We ran LAK on Sc5In2GaN8 (Cm) and found that its hole effective mass (harmonic mean over directions) is 0.807 mₑ.